Within CCSD(T) with measured sublimation enthalpies, the reaction 2 WOCl4(g) → W(s) + WO2Cl2(g) + 3 Cl2(g) is found to have a heat of reaction at 298 K (ΔH) of 6.63 eV.
Within ωB97M-V with measured sublimation enthalpies, the gas–solid reaction Mo(C6H6)2(g) + 3 N2H4(g) -> Mo(s) + C6H6(g) + 6 HCN(g) + 6 H2(g) (remark: this method missed its lab check) is found to have a heat of reaction at 298 K (ΔH) of 3.05 eV.
Within CCSD(T) with measured sublimation enthalpies, the reaction Rh(hfac)(CO)2(g) + 5/4 HCHO(g) → Rh(s) + 2 CF3CHO(g) + 1/2 C2H2(g) + 13/4 CO(g) + 1/4 H2(g) (hfac: hexafluoroacetylacetonate) is found to have a heat of reaction at 298 K (ΔH) of 2.18 eV.
the reaction Ti(N(CH3)2)3Cp(g) + 2 SiH3CH3(g) → TiSi2(s) + CpH(g) + HN(CH3)2(g) + 2 CH3NCH2(g) + 2 H2(g) + 2 CH4(g) was studied in CCSD(T) with measured sublimation enthalpies and rev-vdW-DF2's formation energy of the solid, where its heat of reaction at 298 K (ΔH) equals 1.91 eV.
Within ωB97M-V with measured sublimation enthalpies, the reaction Ir(hfac)(CO)2(g) + 5 HCOOH(g) → Ir(s) + 2 CO2(g) + 10 CO(g) + 5/2 H2(g) + 6 HF(g) (hfac: hexafluoroacetylacetonate) (remark: this method missed its lab check) is found to have a heat of reaction at 298 K (ΔH) of 3.23 eV.
Within ωB97M(2) with measured sublimation enthalpies and rev-vdW-DF2's formation energy of the solid, the reaction 7 Al(CH3CH(CH2)CH3)3(g) + RuF5(g) → RuAl2(s) + 5 Al(CH3CH(CH2)CH3)2F(g) + 11 CH3C(CH2)CH3(g) + 11/2 H2(g) (remark: the same calculation in ωB97M-V missed its lab check) is found to have a heat of reaction at 298 K (ΔH) of -7.18 eV.
Within CCSD(T) with measured sublimation enthalpies and rev-vdW-DF2's formation energy of the solid, the reaction Ni(CH2CHCH2)2(g) + 2 SiH3N(CH3)2(g) → NiSi2(s) + CH3CHCH2(g) + 2 HN(CH3)2(g) + CH2CCH2(g) + 2 H2(g) is found to have a heat of reaction at 298 K (ΔH) of -0.53 eV.
Within ωB97M(2) with measured sublimation enthalpies, NiCl2(g) + HCOOH(g) → Ni(s) + CO2(g) + 2 HCl(g) (remark: the same calculation in ωB97M-V missed its lab check) is found to have a heat of reaction at 298 K (ΔH) of -1.19 eV.
Within ωB97M(2) with measured sublimation enthalpies, the reaction Ru(chd)(CO)3(g) + 1/3 O3(g) → Ru(s) + C6H6(g) + 3 CO(g) + H2O(g) (chd: 1,3-cyclohexadiene) (remark: the same calculation in ωB97M-V missed its lab check) is found to have a heat of reaction at 298 K (ΔH) of -1.07 eV.
Within ωB97M-V with measured sublimation enthalpies and rev-vdW-DF2's formation energy of the solid, the gas–solid reaction 5 Ti(C6H6)2(g) + 6 Si2Cl6(g) → Ti5Si3(s) + 10 C6H6(g) + 9 SiCl4(g) (remark: this method missed its lab check) is found to have a heat of reaction at 298 K (ΔH) of -11.57 eV.
Within ωB97M(2) with measured sublimation enthalpies and rev-vdW-DF2's formation energy of the solid, the reaction Ni(CH2CHCH2)Cp(g) + 2 SiH3Cl(g) → NiSi(s) + CpH(g) + CH3CHCH2(g) + SiCl2(g) + 2 H2(g) (remark: the same calculation in ωB97M-V missed its lab check) is found to have a heat of reaction at 298 K (ΔH) of 0.69 eV.
the reaction Co(acac)3(g) + 3/2 SiH3Cl(g) → CoSi(s) + 21/8 CH3CHCHC(CH3)O(g) + 1/2 SiHCl3(g) + 3/2 CO2(g) + 3/8 CO(g) + 2 H2(g) (acac: acetylacetonate) was studied in ωB97M(2) with measured sublimation enthalpies and rev-vdW-DF2's formation energy of the solid (remark: the same calculation in ωB97M-V missed its lab check), where its heat of reaction at 298 K (ΔH) equals 0.63 eV.
Within ωB97M(2) with measured sublimation enthalpies and rev-vdW-DF2's formation energy of the solid, the reaction 3 MoO2Br2(g) + 12 SiH3Cl(g) → MoSi2(s) + 2 MoOBr3(g) + 6 SiCl2(g) + 4 SiO(g) + 18 H2(g) (remark: the same calculation in ωB97M-V missed its lab check) is found to have a heat of reaction at 298 K (ΔH) of 11.68 eV.
the reaction Cu(hfac)(vtms)(g) + 7/2 N2O(g) → Cu(s) + vtms(g) + 5/4 CF4(g) + 7/4 CO2(g) + 2 CO(g) + 7/2 N2(g) + HF(g) (hfac: hexafluoroacetylacetonate, vtms: vinyltrimethylsilane, SiC5H12) was studied in CCSD(T) with measured sublimation enthalpies, where its heat of reaction at 298 K (ΔH) equals -10.55 eV.
Within CCSD(T) with measured sublimation enthalpies and rev-vdW-DF2's formation energy of the solid, the reaction 2 NiCp(NO)(g) + 3 Al(CH3)3(g) + 21/2 H2(g) → Ni2Al3(s) + 2 CpH(g) + 9 CH4(g) + 2 NH3(g) + 2 H2O(g) is found to have a heat of reaction at 298 K (ΔH) of -14.61 eV.
the reaction TiCl4(g) + 3 SiH3N(CH3)2(g) → TiSi(s) + 3 CH3NCH2(g) + 2 SiCl2(g) + 6 H2(g) was studied in ωB97M-V with measured sublimation enthalpies and rev-vdW-DF2's formation energy of the solid (remark: this method missed its lab check), where its heat of reaction at 298 K (ΔH) equals 5.93 eV.